First-principles data

* a single Co adatom on Cu(100) with Pd in a quarter of its top layer: transition-state theory on PBEsol with r²SCAN+rVV10's prefactor (remark: not checked against measurements; the added element's arrangement is assumed; the prefactor is assumed, and may be tenfold off) k_ex per path, adatom ↔ surface atom (T = 25 °C) 0.53 s⁻¹, k_ex per path, adatom ↔ surface atom (T = 100 °C) 200 s⁻¹, k_ex per path, adatom ↔ surface atom (T = 250 °C) 180000 s⁻¹, k_ex per path, adatom ↔ surface atom (T = 400 °C) 7.7e+06 s⁻¹